Calculated properties

PBE+D3(BJ) run on manganese sulfide MnS2, nanosheet, bilayer, parallel stacking, S over Mn finished: density of states within about 0.2 eV of the Fermi level = 0.348 states/eV per atom, spin polarisation near the Fermi level = -14.84 %, largest spin moment on one atom = 2.654 μB, binding energy of the two layers = 0.338 J/m²
r2SCAN run on CHfNTi [P4/mmm] finished: energy of formation = -1.49 eV per atom
LDA run on hafnium vanadium titanium silicide HfV2TiSi8 [Amm2] finished: density of states within about 0.4 eV of the Fermi level = 0.515 states/eV per atom
PBE run on As2Ba2I2PbSn [Pmm2], superlattice period 2 + 2 finished: density = 4.080 g/cm³, mean distance to the nearest neighbour = 3.040 Å, lattice constant a = 4.438 Å, lattice constant b = 5.462 Å, lattice constant c = 33.73 Å, mean distance from Pb to its 2 nearest neighbours = 2.824 Å
r2SCAN+D3(BJ) run on 1T-SSeTi, superlattice period 1 + 1 finished: density = 4.308 g/cm³, mean distance to the nearest neighbour = 2.457 Å, lattice constant a = 3.466 Å, lattice constant c = 5.886 Å, mean distance from Se to its 3 nearest neighbours = 2.556 Å, mean distance from S to its 3 nearest neighbours = 2.407 Å
r2SCAN+D3(BJ) run on GaSe, sheet, two layers, turned 180°, Se over Se finished: electron affinity = 3.70 eV
HSE06@PBE run on vacancy-ordered double perovskite Cl6Cs2Sn finished: theoretical band gap = 4.03 eV [expt.: band gap = 3.9 eV (vacancy-ordered double perovskite)]
rSCAN run on cadmium manganese oxide CdMnO2 [P3m1] (remark: not the ground state) finished: net moment = 1.23 μB per atom